Computed values

Compound & Symmetry & Case & Theory & Remark & Result & experimental value \\
\hline
cubic Fr2AgGaF6 & Fm-3m & -0.75% biaxial strain in the (111) plane & HSE03 & - & calculated lowest direct band-gap energy E_dir 4.556 eV; ΔE vs. the undeformed cell 0.447 meV atom⁻¹; average of the two in-plane principal stresses (tension taken as positive) -0.522 GPa & - \\
orthorhombic InGa3NP2As & Pmm2 & +3% biaxial strain in the (001) plane & evGW0@r2SCAN & - & calculated lowest direct band-gap energy E_dir 0.748 eV & - \\
alpha-SeO2 & - & - & r2SCAN+D3(BJ) & - & calculated lowest direct band-gap energy E_dir 4.318 eV & - \\
rhombohedral MgSc2SnO6 & R3 & at 12 GPa & AM05 & - & calculated lowest direct band-gap energy E_dir 4.327 eV & - \\
rhombohedral Rb3NbSeTe3 & R3m & - & DFT-PBEsol & - & calculated lowest direct band-gap energy E_dir 1.176 eV & - \\
rhombohedral GeBiTe3 & R-3 & +1.5% uniaxial strain along [1-100] & HSE06+D3(BJ) & - & calculated lowest direct band-gap energy E_dir 0.597 eV; ΔE vs. the undeformed cell 1.042 meV atom⁻¹; uniaxial tensile stress (negative in compression) 0.710 GPa & - \\
monoclinic ordered Zn0.5Hg0.5Se & Cm & +2% uniaxial strain along [001] & TPSSh & - & calculated lowest direct band-gap energy E_dir 0.651 eV; ΔE vs. the undeformed cell 1.025 meV atom⁻¹; uniaxial tensile stress (negative in compression) 1.067 GPa & - \\
monoclinic SrMg3SnN4 & Cm & +1.5% biaxial strain in the (001) plane & GW (G₀W₀@HSE06) & - & calculated lowest direct band-gap energy E_dir 2.483 eV & - \\
trigonal HgZn3S3Se & P3m1 & - & HLE16 & - & calculated lowest direct band-gap energy E_dir 2.072 eV & - \\
hexagonal YHCl2 & P63/mmc & on the lattice of LaHCl2 & HSE06+D3(BJ) & - & calculated lowest direct band-gap energy E_dir 4.938 eV & - \\
trigonal ZrAs2O6F2 & P-3m1 & on the lattice of ZrP2O6F2 & r2SCAN+D3(BJ) & - & calculated lowest direct band-gap energy E_dir 4.919 eV & - \\
orthorhombic ordered Sn0.5Si0.5O2 & Cmmm & +2% uniaxial strain along [001], other dimensions held & SCAN & - & calculated lowest direct band-gap energy E_dir 2.670 eV & - \\
orthorhombic Sr6Cu2AuBi3 & Immm & on the lattice of Ca6Cu2AuBi3 & BEEF-vdW & doubtful: the gap is so narrow that the bands may be crossed or inverted & calculated lowest direct band-gap energy E_dir 0.406 eV & - \\
tetragonal ordered Ga0.2Al0.8Sb & I-4 & - & DD-PBE0 & - & calculated lowest direct band-gap energy E_dir 1.606 eV & Ga0.2Al0.8Sb (alloy, F-43m): band gap = 1.49 eV (300 K, cast ingot, p-type 8.6e17 to 2.8e18 cm-3, optical) \\
triclinic PdSe2Cl6 & P-1 & at 4 GPa & r2SCAN+D3(BJ)-ATM & - & calculated lowest direct band-gap energy E_dir 1.682 eV & - \\
CdHg3ZnTe5 & R3m & - & HISS+SOC & - & calculated lowest direct band-gap energy E_dir 0.353 eV & - \\